1. barium magnesium tin telluride BaMgSn2Te4 (No. 10): HSE06 hybrid DFT calculated VBM–CBM gap 0.39 eV
2. Ca3ZnAl3Ge2 (P-62m): AM05 calculated VBM–CBM gap 0.00 eV
3. CuAg4In3 (P-6m2), on the lattice of AuAg4In3: rVV10 calculated VBM–CBM gap 0.00 eV
4. Ga3BP4 (No. 160), +2% uniaxial deformation along [0001]: DFT (PBEsol) calculated VBM–CBM gap 0.78 eV
5. CoBaSiO6 (No. 149): r2SCAN meta-GGA (remark: not the ground state) calculated VBM–CBM gap 0.00 eV
6. intermetallic IrPt (No. 51): HSEsol calculated VBM–CBM gap 0.00 eV
7. intermetallic Ni3IrCo4 (No. 21): HISS (remark: doubtful: the cell isn't fully relaxed) calculated VBM–CBM gap 0.00 eV
8. kesterite SnZnCu2S4, -3% uniaxial deformation along [001]: GLLB-SC calculated VBM–CBM gap 1.14 eV
9. cesium tin gallium fluoride CsSnGaF6 (No. 1), -1.2% uniaxial deformation along [001]: CAM-B3LYP (remark: doubtful: this method may have relaxed the cell to another structure than the given one) calculated VBM–CBM gap 8.59 eV
10. iron vanadium sulfide FeV2S6 (No. 12): DFT-LDA calculated VBM–CBM gap 0.00 eV
11. intermetallic Hf2W3Pt (No. 166): r2SCAN meta-GGA calculated VBM–CBM gap 0.00 eV
12. AuNaRb3ICl2 (No. 6), +0.75% [100]/[010] shear strain: HSE06 hybrid DFT calculated VBM–CBM gap 3.52 eV
13. brownmillerite In2Sr2O5, +0.8% uniaxial deformation along [100]: HSE06 hybrid DFT calculated VBM–CBM gap 2.29 eV
14. AgCuHgSnS4 (I-4), +1.5% biaxial strain in the (100) plane: AM05 calculated VBM–CBM gap 0.00 eV
15. Sr2NBr (No. 160), at the lattice parameters of Ca2NBr: HSE06 hybrid DFT calculated VBM–CBM gap 2.81 eV
16. ordered Hf0.5Zr0.5O2 (No. 31), +3% axial strain along [100] at fixed cross-section: DD-r2SCANH calculated VBM–CBM gap 5.40 eV
17. Cd2MgSSe2 (No. 156): B3LYP calculated VBM–CBM gap 1.35 eV
18. ordered Ba2Mg0.5Cd0.5 (No. 123): LAK calculated VBM–CBM gap 0.00 eV
19. NbVAg8 (Cmmm): WC calculated VBM–CBM gap 0.00 eV
20. CdLa3O (Pm-3m), -1% uniaxial strain along [110]: r2SCAN+D3(BJ) calculated VBM–CBM gap 0.00 eV
21. Cd6S4SeTe (No. 156): HSE06 hybrid DFT calculated VBM–CBM gap 0.66 eV
22. potassium telluride KTe (No. 55), (001) biaxial strain, ε∥ = -2.4%, ε⊥ = 0: HSE06 hybrid DFT calculated VBM–CBM gap 1.54 eV
23. ordered Sc3Au2Al0.5In0.5 (No. 139): LDA (VWN) calculated VBM–CBM gap 0.00 eV
24. ScAl3C3 (P63/mmc): HSE06 hybrid DFT calculated VBM–CBM gap 0.75 eV